Computed values

crystal, space group, case, functional, result
Ag₂HgSiSe₄, #31, (010) surface plane, r²SCAN, valence band maximum below the vacuum level 5.36 eV
YAgIn₂, #63, (021) surface plane, r²SCAN, work function 3.50 eV